Computed values

With LAK on r²SCAN geometries, we obtain for an O atom (bonded to 2 Ga and 1 Zn; 2.79 Å from the defect) at interstitial H (charge -1; as H on metal; nearest metals Ga at 1.5 Å, Zn at 2.2 Å, Ga at 2.7 Å, Ga at 3.2 Å and Zn at 3.7 Å) in amorphous Ga-Zn mixed oxide with a molar Ga-to-Zn ratio of 2:1 (remark: such values missed their lab check; a learned potential made the glass; usually not the lowest form at this charge) a ¹⁷O C_Q of 4.75 MHz.

With HSE06 on r²SCAN geometries, we obtain for an O atom (bonded to 2 In, 1 Ga and 1 Zn; 3.78 Å from the defect) at an O vacancy holding one H (charge -1; as H on metal; the missing O was bonded to 1 In, 2 Ga and 1 Zn; nearest metals Ga at 1.5 Å, Zn at 1.7 Å, In at 2.4 Å, Ga at 2.5 Å and Ga at 2.9 Å) in glassy InGaZnO4 (remark: such values missed their lab check; a learned potential made the glass; it may ionize in a larger cell; metals trap two of the electrons, and in HSE06 such forms are almost never as stable as charge +1) a ¹⁷O C_Q of -3.82 MHz.

Calculations on the reaction Ru(Me-amd)* + H* → Ru* + HMe-amd* on Al/Ru-terminated RuAl(110) (HMe-amd: N,N'-dimethylacetamidine, Me-amd: N,N'-dimethylacetamidinate) with RPBE//rev-vdW-DF2 (remark: the saddle is only one stage's, and another may be higher; DFT didn't follow the whole path) yield an activation energy relative to the separately adsorbed reactants of 2.42 eV.

Calculations on a carbon–potassium defect pair (C_O–K_i) in α-quartz silicon(IV) oxide (M_tot = 2 μ_B at q = +1, M_tot = 1 μ_B at q = 0, metastable state at q = +1) with HSE06 yield a (0/+) defect level above the top of the valence band of 2.13 eV and a (0/+) defect level below the bottom of the conduction band of 5.69 eV.

With harmonic transition-state theory on r²SCAN+rVV10//rev-vdW-DF2, we obtain for the reaction Ni(acac)2* → Ni(acac)* + acac* on Ni/Si-terminated NiSi(111) precovered with 5.2 Cl per nm² (1.54 nm² cell, acac: acetylacetonate) (remark: the same calculation in rev-vdW-DF2 missed its lab check on clean surfaces' barriers; the layer rearranges into a higher form than its reference, and a lower one may exist; the search may have missed a lower arrangement of the layer; a lower path may have been missed; the saddle is mainly another motion than the bond's breaking; may be too fast, as any rise to the separated fragments isn't counted; DFT didn't follow the whole path) a log10 k_f(200 °C) in s⁻¹ of 9.2, a log10 k_f(300 °C) in s⁻¹ of 9.9 and a log10 k_f(400 °C) in s⁻¹ of 10.5.

Calculations on GaN (F-43m) (in shear on (111) along [1-10], other stresses relaxed) with r2SCAN yield a shear stress (true) at 38.5% applied shear strain of 18.1 GPa and a shear stress (true) at 42% applied shear strain of 16.6 GPa.

Calculations on the etch step F(g) → F (on the site's neighbour Si), with the surface's Si-Si (the named bond) parted (the first reaction of F• near the Si-Si chain bond of (*Si)(*SiH)SiF2; once the site has reacted with 1 HF) on Si(110), with one H on each top Si atom (1.25 nm² cell) with r²SCAN+rVV10 (remark: this method missed its lab check on barriers; another bond may react more easily; no saddle was found; semilocal DFT tends to lower or remove radicals' barriers) yield an activation energy relative to the start of the reaction path of 0.00 eV.

Calculations on phosphorus substituting for silicon in sinoite (disilicon dinitride oxide) (M_tot = 1 μ_B at q = -2, M_tot = 0 μ_B at q = -3, metastable state at q = -2) with r2SCAN (remark: it has rearranged away from the named sites; one charge is never the lowest (negative U)) yield a total mass-weighted distortion ΔQ (-2/-3) of 2.57 amu^½ Å and a max. atomic displacement, -2/-3 of 0.32 angstrom.

With r²SCAN+rVV10, we obtain for Pt(MeCp)Me3 on bare Cu(100) (non-dissociative adsorption, θ = 0.99 nm⁻²) (remark: partly dissociated, with a bond stretched by over 18%) a closest bonding distance of adsorbate Pt to surface Cu of 2.61 angstrom, a closest bonding distance of adsorbate C to surface Cu of 2.17 angstrom, a largest change in Pt-C bond length on adsorption of 2.186 angstrom, a largest adsorption-induced change in C-C bond length of 0.066 angstrom and a largest change in C-H bond length on adsorption of 0.018 angstrom.

With r2SCAN, we obtain for F_i at the NiSi2(111)/3C-SiC(111) CSL interface (both surfaces Si-terminated) (most stable interstitial site that displaces no host atom, one solute atom per 1.13 nm², matched at 9:13 surface cells, rotated by 13.9°, SiC strained by 2.9% and 2.9%) (remark: not checked against measurements; an idealized interface, with no sites tried inside the SiC) an interstitial segregation energy with respect to bulk NiSi2 (negative if segregation is exothermic) of -2.21 eV.

With PBEsol on HSE06 geometries, we obtain for S on P's site next to a vacancy of P in zinc-blende InP (F-43m) (charge +1, spin 1/2, about C1 symmetry, nucleus: In with 3 P at 2.56 to 2.62 Å and 1 In at 3.23 Å, 4.08 Å from the atom with the most spin) (remark: this charge is never the stable one) a Voronoi atomic spin population ρ of 0.108 electrons.

With DD-r²SCAN, we obtain for sodium substituting for gallium in beta-gallia (Ga site surrounded by 6 O atoms averaging 2.00 Å away, m_tot(q = -1) = 1 μB, m_tot(q = -2) = 0 μB) a total mass-weighted distortion ΔQ (-1/-2) of 2.78 amu^½ Å and a max. atomic displacement, -1/-2 of 0.21 angstrom.

With PBE0-D3(BJ)/SMD//B3LYP-D4 with 12 explicit outer waters, we obtain for the reaction [Au(C2H3O2)(H2O)](aq) ⇌ [Au(C2H3O2)(OH)]⁻(aq) + H⁺(aq) (ligand, in any protonation state: acetate) (remark: the same calculation in ωB97M-V/SMD missed its lab check; the method's mean absolute error on like measurements is 2.2 log units) an acidity constant pK_a at 25 °C of 5.5.

With r2SCAN, we obtain for wurtzite-type ZnS with magnesium substituted on 4.17% of the cation sites (zero stress, one Zn46Mg2S48 special quasirandom structure (SQS), single-domain) (remark: not checked against measurements) a piezoelectric tensor component d33 of 2.0 pm/V, a piezoelectric tensor component d31 of -1.3 pm/V, a piezoelectric tensor component d15 of -3.9 pm/V and an effective d33,f of a film clamped by its substrate, along c of 1.24 pm/V.

Calculations on an aluminum–fluorine defect pair (Al_Hf–F_O) in ordered Hf0.5Zr0.5O2 (Pc, No. 7) (polar orthorhombic phase, Hf and Zr in alternate (001) planes, charge +1, spin 1/2, on the O site with 2 Hf and 1 Zr at a mean 2.11 Å, about C1 symmetry, nucleus: O with 1 Al at 1.96 Å, 1 Zr at 2.43 Å and 1 Hf at 2.46 Å, with the most spin) with HSE06 (remark: a lower, rearranged state exists) yield a N_p↑ − N_p↓ in the atom's PAW sphere of 0.705 electrons.

With r²SCAN on HSE06 geometries, we obtain for a magnesium–vacancy defect pair (Mg_Zr–V_O) in m-zirconium oxide (charge -1, spin 1/2, on the O site with 3 Zr at a mean 2.09 Å, about C1 symmetry, nucleus: Zr with 6 O at 2.04 to 2.26 Å, with the most spin) (remark: hardly checked against measurements for such a metal; the orbital term is left out, and may be large; the isotropic part lacks core polarization; in a test radical the isotropic part was over 25% off the all-electron value) a b(⁹¹Zr) (axial hf coupling, A∥ = a + 2b) of -15.0 MHz.

Calculations on polar orthorhombic (Pca21) HfO2 with Sc on 6.25% of the cation sites and compensating vacancies on 1.56% of the O sites ((001) film at -2% biaxial strain, one quasi-random Hf30Sc2O63 cell, uniform polarization reversal through the tetragonal structure) with r²SCAN+rVV10 yield a transition-state cell volume normalised by the number of cation sites of 32.17 Å^3 and a calculated VBM–CBM gap (at the transition state) of 4.5 eV.

With r2SCAN, we obtain for an O atom (bonded to 1 In, 1 Ga and 1 Zn; 2.98 Å from the defect) at an O vacancy holding one H (charge +1; as H on metal; the missing O was bonded to 1 Ga and 3 Zn; nearest metals Ga at 1.7 Å, Zn at 2.0 Å, Zn at 2.1 Å, Zn at 2.6 Å and Zn at 3.4 Å) in amorphous 1:3:6 indium-gallium-zinc oxide (remark: not checked against measurements; a learned potential made the glass; without the cell's charged background, about 0.2 eV higher per unit of positive charge; with the core hole its sign may differ) an initial-state contribution to the O 1s binding energy shift from the average over O atoms in the defect-free film of -0.16 eV and a defect-induced initial-state shift in the O 1s binding energy of the same atom of -0.11 eV.

With PBEsol on r²SCAN geometries, we obtain for nickel substituting for tantalum in TaN (tantalum(III) nitride) (P-62m, No. 189) (energetically preferred site among the inequivalent ones) (remark: not checked against measurements; may not be converged with the cell's size) a solution energy of Ni relative to bulk Ni and bulk Ta of 3.56 eV.

Calculations on an O atom (bonded to 3 Ga; 2.96 Å from the defect) at an O vacancy with one H 3.9 Å away (charge -1; as H on metal; the missing O was bonded to 3 Ga; the metals nearest to the vacant site are Ga at 1.3 Å, Ga at 1.5 Å, Zn at 1.8 Å, Zn at 3.2 Å and Zn at 3.3 Å) in amorphous Ga-Zn oxide (Ga:Zn = 1:1) with r2SCAN (remark: not checked against measurements; a learned potential made the glass; metals trap two of the electrons; without the cell's charged background, about 0.2 eV higher per unit of positive charge; with the core hole its sign may differ) yield an initial-state contribution to the O 1s binding energy shift from the average over O atoms in the defect-free film of 0.27 eV and a defect-induced initial-state shift in the O 1s binding energy of the same atom of -0.11 eV.

Calculations on a surface O atom (bonded to H and 3 La; 0.5 Å above the adsorbate-free surface's top heavy atom) beside reacted HF (split into F (on La) and H (on O)) on bare hexagonal La2O3(0001) (coverage 0.83 per nm²) with r²SCAN+rVV10 (remark: other products may be lower) yield an internuclear distance of the oxygen-hydrogen bond of 0.96 angstrom, a smallest bonded O–La distance of 2.40 angstrom and a max. O-La bond distance of 2.63 angstrom.

With r²SCAN+rVV10 on rescaled r²SCAN geometries, we obtain for one phosphorus atom captured by a single vacancy in W (wolfram) (Pm-3n, No. 223) (ground-state W site, vacancies at equilibrium, P2 pressure 1 bar, ignoring compound formation) (remark: not checked against measurements) a common logarithm of the equilibrium P-to-host atom ratio in solid solution at 100 °C of -2.7, a common logarithm of the equilibrium P-to-host atom ratio in solid solution at 400 °C of -3.2 and a common logarithm of the equilibrium P-to-host atom ratio in solid solution at 800 °C of -3.3.

Calculations on a vacancy of Zr in ZrSiO4 (I41/amd) (net spin 0 μB at charge 0 and 1 μB at charge -1, in a metastable form at charge -1) with DD-r²SCAN (remark: one charge is never the lowest (negative U)) yield a (-/0) defect level above the top of the valence band of 2.59 eV and a (-/0) defect level below the bottom of the conduction band of 5.09 eV.

Calculations on the reaction Mn(PF3)* + PF3(g) → Mn(PF3)2* at a top Mn atom (originally bonded to 5 Cl) on MnCl2(10-14) (1.58 nm² cell) with r²SCAN+rVV10 (remark: not checked against measurements; a state may be metastable) yield a ΔE of ligand uptake of 0.24 eV.

With rev-vdW-DF2//r²SCAN+rVV10, we obtain for the reaction Co(NMe2)* + Cl* → CoCl(NMe2)(g) at the added Co atom (originally bonded to 4 Cl) on CoCl2(10-14) slab with one more CoCl2 unit (surface unit cell of 1.49 nm²) (remark: not checked against measurements; its electronic state is in doubt) an energy required for desorption of the etch product of 1.94 eV.

With r²SCAN with semicore states, we obtain for a Ga atom (bonded to 4 O at 1.79 to 1.92 Å) in amorphous In-Ga mixed oxide with a molar In-to-Ga ratio of 1:5 (defect-free, melt-quenched sample 3) (remark: such values missed their lab check; a learned potential made the glass) a NQCC C_Q for Ga-71 of 15.8 MHz.

With DD-PBE0 on HSE06 geometries, we obtain for a nitrogen–hydrogen defect pair (N_O–H_i) in MgO (magnesium monoxide) (charge -1, spin 1/2, about Cs symmetry, nucleus: H with 4 Mg at 1.85 to 1.88 Å and 4 O at 1.91 to 1.98 Å, part of the defect and with the most spin) (remark: this charge is never the stable one) a ¹H isotropic hyperfine coupling constant of 1245 MHz, an axial component b of the ¹H hyperfine tensor (with A∥ = a + 2b) of 1.75 MHz and a Voronoi atomic spin population ρ of 0.521 electrons.

Calculations on the gas-phase formation of SnF4 and HCl from SnClF3 and HF by protonolysis with ωB97X-D3(BJ) yield a ΔS of reaction at 1 bar and 298 K of -8.2 J/(mol K) and a ΔZPE_rxn of -4.5 kJ mol⁻¹.

Calculations on the band of the Mo-O stretch of O bonded to two Hf and Mo (mixed with the symmetric Hf-O stretch of O bonded to two Hf and Mo; one mode per cell) at the reacting site before the step O-MoF5* + H2O → O-MoF4(OH)* + HF (earlier: MoF6 binds at O-H and loses F as HF) on hydroxylated (-111) face of monoclinic-phase HfO2 with singly coordinated OH at 2.3 nm⁻² and bridging OH at 2.3 nm⁻² (1.3 nm² supercell) with rev-vdW-DF2 (remark: other bonds also changed, which the equation doesn't show) yield an average bond length for the stretching mode of 1.930 angstrom.

Calculations on an N vacancy near the h-BN/monolayer WSe2 interface (5.1 Å into the h-BN from interface 1, at a site bonded to 3 B) with HSE06+D3(BJ) (remark: one site in one model; includes a wider rearrangement of the stack; this method missed its lab check) yield an energy separation from the monolayer WSe2 VBM up to the (+1/0) transition level of 1.72 eV, a (+1/0) transition level below the conduction band minimum of monolayer WSe2 of 0.03 eV, a transition level above valence band of h-BN (+1/0) of 3.23 eV and a transition level below conduction band of h-BN (+1/0) of 2.30 eV.

With r2SCAN, we obtain for an O atom (bonded to 1 In, 1 Ga and 1 Zn; 3.04 Å from the defect) at interstitial H (charge -1; as H on metal; nearest metals Zn at 1.7 Å, In at 2.0 Å, In at 2.8 Å, Zn at 3.1 Å and Ga at 3.4 Å) in amorphous 1:1:2 indium-gallium-zinc oxide (remark: such values missed their lab check; a learned potential made the glass; usually not the lowest form at this charge) a ¹⁷O C_Q of 4.35 MHz and an EFG tensor asymmetry of 0.32.

Calculations on a carbon–carbon defect pair (C_Si–C_Si) in 4H-carborundum (P63mc, No. 186) (4H polytype, charge +1, spin 1/2, on the quasi-cubic site of Si and the quasi-cubic site of Si, about C1 symmetry, nucleus: Si with 4 C at 1.88 to 1.92 Å, 4.29 Å from the atom with the most spin) with r²SCAN on HSE06 geometries yield a Voronoi atomic spin population ρ of 0.015 electrons.